Calculated properties

According to ωB97X-D3(BJ), the transition state of the gas-phase protolysis Mo(CH2CHCH2)Cp(CO)2 + CH3OH → Mo(CH3O)Cp(CO)2 + CH3CHCH2 (on the S = 0 spin surface) has an imaginary frequency magnitude of 1230 cm^-1 and a total Hirshfeld charge of the reactant 1 fragment of 0.05 e.
According to r2SCAN+rVV10, a slab model of the tetragonal Hf0.5Zr0.5O2 (110) surface (P42/nmc, free-standing, 6 cation layers) (indexed on a 3.6 × 3.6 × 5.2 Å cell, Hf and Zr in alternate planes, at +3% biaxial strain, bare, held to its symmetry) (remark: not checked against measurements; keeps its phase only while its symmetry is held) has an average metal–oxygen bond distance for surface O bonded to 2 cations of 2.07 Å, a mean net Bader charge of surface O coordinated to 2 metal atoms of -1.28 e, an average metal–oxygen bond distance for surface O bonded to 3 cations of 2.20 Å and a mean net Bader charge of surface O coordinated to 3 metal atoms of -1.35 e.
According to transition-state theory on rev-vdW-DF2//r2SCAN+rVV10, tetrakis(dimethylamido)hafnium adsorbed on TiN(111) covered by a complete O layer continuing the N sublattice, with H on one third of the O atoms (10 Pa gas pressure, 0.93 nm² cell) (remark: not checked against measurements; a lower, reacted state exists) has a lg θ_eq for molecular adsorption at 250 °C, with no reactions considered of -9.9.
At the ωB97X-D3(BJ) level, gaseous TiCp(OMe)3⁻ (doublet, anion of: (cyclopentadienyl)trimethoxotitanium) shows a net Hirshfeld charge on the Ti atom of 0.42 e, a Hirshfeld (stockholder) charge of coordinated cyclopentadienyl of -0.34 e, a q_min (Hirshfeld, one OMe ligand) of -0.37 e, a highest Hirshfeld charge on a methoxy ligand of -0.36 e, an integrated spin density on the Ti atom (Hirshfeld partitioning) of 0.87 and a total Hirshfeld spin population of the C5H5 fragment of 0.06.
At the r2SCAN-D4//PBE0-D3(BJ) level, the gas-phase reaction InMe2(OH) → InMe2 + OH (remark: not checked against measurements) shows a bond-breaking enthalpy at 298 K of 377.4 kJ/mol.
At the HSE06 + Boltzmann transport with a constant relaxation time level, Cu5As2 (space group Ibam, No. 72) (r2SCAN-relaxed structure, c < a < b) (remark: the same calculation in r2SCAN missed its lab check on Hall coefficients for a constant mean free path) shows an ordinary R_H (B ∥ a, B → 0, 295 K) of 0.355 ×10⁻¹⁰ m³/C, an ordinary low-field Hall coefficient R_H for B ∥ b at 295 K (negative for electrons) of 0.528 ×10⁻¹⁰ m³/C, a weak-field ordinary Hall constant at 295 K for a c-axis field (positive if hole-like) of 1.31 ×10⁻¹⁰ m³/C and a direction-averaged ordinary low-field Hall coefficient R_H at 295 K (negative for electrons) of 0.732 ×10⁻¹⁰ m³/C.
At the PBE0-D3(BJ)/SMD//B3LYP-D4 with 12 explicit outer waters level, the 1e⁻ reduction of aqueous [Co(SO4)(H2O)5]⁺ (ligand, in any protonation state: sulfate) (remark: the method's mean absolute error on like measurements is 0.19 V) shows a standard half-cell reduction potential versus SHE of 1.92 V.
According to r2SCAN ΔSCF, an O atom (of a hydroxyl; neighbours Zn at 2.03 Å (which has 4 O), In at 2.36 Å (6 O), In at 2.39 Å (6 O); H at 0.969 Å; 0.97 Å from the defect) at interstitial H (charge +1; as a hydroxyl; nearest metals Zn at 2.4 Å, In at 2.7 Å, Ga at 2.8 Å, In at 2.8 Å and Zn at 3.0 Å) in amorphous In-Ga-Zn oxide (In:Ga:Zn = 5:1:3) (remark: a learned potential made the glass; without the cell's charged background, about 0.2 eV higher per unit of positive charge) has an O 1s core-level binding energy shift relative to the O average in the defect-free film of 1.69 eV.
According to r2SCAN+rVV10, Si2H6 on am-SiO2 with a surface Si-CH3 concentration of 4.1×10¹⁴ cm⁻² (adsorbed as the whole molecule, 0.69 per square nanometre) (remark: one small patch, and a learned potential made the glass; some Bader basins are ill defined) has a q_ads (Bader, net) of 0.02 e.
At the rev-vdW-DF2 level, CHCHCHCHCHCH_ad → CHCHCHCHCHC_ad + H_ad on Al-terminated γ-TiAl (110) (remark: not checked against measurements) shows a ΔE_r (each adsorbed species calculated separately) of -0.60 eV.
At the PBEsol (partly with r2SCAN force constants) + T-matrix and Boltzmann transport level, a Sn substitutional on In (Sn_{In}) in ZnInGaO4 (space group R3m, No. 160) (ordered host, 1×10²⁰ defects per cm³ in charge state +1, excluding free-carrier scattering) (remark: the same calculation in r2SCAN missed its lab check on dopants that give free carriers; the real, disordered material conducts heat much less well) shows a mean inverse phonon lifetime at 0.5 THz from the defect mass difference alone of 1.9e-05 ns⁻¹, a mean inverse phonon lifetime at 1 THz from the defect mass difference alone of 0.00031 ns⁻¹, a mean inverse phonon lifetime at 1.5 THz from the defect mass difference alone of 0.0019 ns⁻¹, a mean inverse phonon lifetime at 2 THz from the defect mass difference alone of 0.0068 ns⁻¹, a mean inverse phonon lifetime at 3 THz from the defect mass difference alone of 0.23 ns⁻¹ and a mean inverse phonon lifetime at 4 THz from the defect mass difference alone of 0.15 ns⁻¹.
According to hybrid DFT (HSE06), a Nb substitutional on Zr (Nb_{Zr}) in Pb2ZrTiO6 (space group R3m, No. 160) (μ_i = μ_i(pure element) for every species) (remark: a hybrid suits this metal reservoir poorly; not checked against measurements) has a midgap formation energy of 1.36 eV, a defect charge state q (E_F at midgap) of 1 e, a formation energy (charge +1, Fermi level at VBM) of -0.60 eV, a formation energy (charge 0, Fermi level at VBM) of 2.63 eV and a formation energy (charge -1, Fermi level at VBM) of 6.04 eV.
According to HSE06 on r2SCAN geometries, the four-layer hexagonal inclusion on (111) in BeTe (space group F-43m, No. 216) (both interfaces combined, period 52 Å) (remark: not checked against measurements; a shift away from the gap comes only from the repetition) has a calculated decrease in band gap of 0.005 eV, a VBM shift relative to the perfect crystal of 0.046 eV and a CBM shift relative to the perfect crystal of 0.042 eV.
At the HSE06 on r2SCAN geometries level, an O atom (bonded to 1 In and 2 Ga; 2.76 Å from the defect) at an O vacancy holding two H (charge +2; as one H on metal and a hydroxyl; the missing O was bonded to 1 In and 3 Ga; nearest metals Ga at 1.9 Å, Ga at 2.2 Å, Ga at 2.3 Å, In at 2.5 Å and Ga at 3.6 Å) in amorphous In-Ga oxide (In:Ga = 1:5) (remark: such values missed their lab check; a learned potential made the glass) shows an oxygen-17 quadrupolar coupling C_Q of 6.33 MHz.
According to hybrid DFT (HSE06), a Pb substitutional on Ga (Pb_{Ga}) in alpha-GaN (energetically preferred configuration in each charge state) (remark: not checked against measurements) has a ΔE^f (q = +1, E_F = E_v, hydrostatic, ΔV/V_0 = -1.5%) of 188 meV, a ΔE^f (q = +1, E_F = E_v, hydrostatic, ΔV/V_0 = +1.5%) of -182 meV, a strain-induced shift in formation energy under -2% in-plane biaxial strain on (001), q = +1, E_F = E_VBM of 454 meV, a strain-induced shift in formation energy under +2% in-plane biaxial strain on (001), q = +1, E_F = E_VBM of -288 meV, a ΔE^f (q = +1, E_F = E_v, σ ∥ [100], ε = -1%) of 112 meV and a ΔE^f (q = +1, E_F = E_v, σ ∥ [100], ε = +1%) of -39 meV.
At the RPBE level, Mn at the symmetric Σ11 (113)[1-10] tilt GB in face-centered cubic Cu (with 1.18 solute atoms per square nanometre) (remark: the same calculation in r2SCAN missed its lab check) shows a ΔE_seg of the lowest-energy segregation site vs. the most stable bulk Cu site (negative = favourable) of -0.07 eV.
At the PBEsol ΔSCF on r2SCAN+rVV10 geometries level, a Si atom (in SiH3; bonded to 3 H, and to O of the surface) of reacted SiH4 (split into SiH3 (on Al and O) and H (on Al)) on bare α-Al2O3(0001) (coverage 0.73 per nm²) (remark: its lab check passed, but had no case like this; other products may be lower) shows a Si 2p3/2 core ionization energy (relative to the vacuum level of the surface with no adsorbate, calibrated using one experimental peak) of 106.96 eV.
At the r2SCAN+rVV10 level, antipolar orthorhombic (Pbca) Hf0.5Zr0.5O2 with La on 6.25% of the cation sites and compensating vacancies on 1.56% of the O sites (clamped to the polar phase's (001) plane at -2% biaxial strain, in its own lowest orientation, one quasi-random Hf15Zr15La2O63 cell) (remark: not checked against measurements) shows a smallest of the three pseudocubic lattice parameters of 4.965 Å, an intermediate pseudocubic lattice parameter of 5.176 Å and a maximum pseudocubic lattice parameter of 5.279 Å.
According to HSE06+rVV10 on r2SCAN+rVV10 geometries, one Ag atom on free-standing pristine monolayer h-BN, at 4% biaxial tension (remark: not checked against measurements) has an E_b for penetration through the sheet, from the landing site of 7.81 eV.
According to r2SCAN on r2SCAN+rVV10 geometries, one Xe atom in BPSG oxide with atomic ratios B/Si = 3/14 and P/Si = 2/14 (simulation cell Si28B6P4O75) (min.-energy site, 1 cell, d(center–nearest atom) = 3.08 Å in pristine glass, min. contact d(Xe···O) = 3.29 Å) (remark: not checked against measurements; the glass is a bond-switching model) has an E_sol (vs. free gas, < 0 if bound) of 0.24 eV.
At the DFT (LDA) level, Gd-doped rocksalt Al0.83Sc0.17N with 16.7% of the cation sites substituted (σ = 0, single SQS configuration, Al32Sc8Gd8N48) (remark: not checked against measurements) shows an a-axis length of 4.294 Å.
At the transition-state theory on rev-vdW-DF2//r2SCAN+rVV10 level, the reaction O-H* + Ru(PhEt)(Et-chd) → O-Ru(PhEt)(Et-chd·H)* (Ru(PhEt)(Et-chd) = (1-ethyl-1,4-cyclohexadiene)(ethylbenzene)ruthenium) on amorphous TiO2 with 4.1 OH per 100 Å² of surface (10 Pa gas pressure, 1.46 nm² cell) (remark: this method missed its lab check on sticking probabilities; a higher saddle may lie on the way; a lower path may exist; crowded by its periodic images; one patch of a glass that a learned potential made; the saddle covers only part of the step) shows an Arrhenius parameter E_a for the rate constant from the adsorbed state at 250 °C of 0.81 eV, a lg(k/s⁻¹) for the reaction starting from the adsorbed state, 250 °C of 4.0 and a log10 of the gross forward rate per site in s⁻¹ at 250 °C, not corrected for the reverse reaction of 0.5.
At the transition-state theory on optB88-vdW//r2SCAN+rVV10 level, the reaction [C4H9S]* + HfI4 → I* + [C4H9S]HfI3 at a full inhibitor layer of butanethiol (bound by BuSH → C4H9S* + ½ H2; 5.7 per nm²), less one molecule per cell, on bare Ru(0001) (1.57 nm² cell, gas at 10 Pa) (remark: not checked against measurements; a lower path may exist; from a constrained structure, not a true saddle; the top may be a constrained point on the way into the layer; with estimated vibrations) shows an Arrhenius parameter E_a for the rate constant from the adsorbed state at 250 °C of 2.03 eV, a lg(k/s⁻¹) for the reaction starting from the adsorbed state, 250 °C of -6.8 and a log10 of the probability of reaction per gas-surface collision at 250 °C of -16.4.
According to LAK on r2SCAN geometries, an H atom (of a hydroxyl; nearest O at 0.977 and 2.25 Å; its O has Zn at 2.05 Å (which has 4 O), In at 2.11 Å (4 O)) at an O vacancy holding two H (charge +2; as one H on metal and a hydroxyl; the missing O was bonded to 4 In; nearest metals In at 1.9 Å, In at 2.2 Å, In at 2.3 Å, In at 2.3 Å and Zn at 3.5 Å) in amorphous In-Zn oxide (In:Zn = 1:1) (remark: such values missed their lab check, which had only other elements; a learned potential made the glass) has a ²H quadrupole coupling constant C_Q of 0.263 MHz and an asymmetry parameter η of the electric field gradient tensor of 0.04.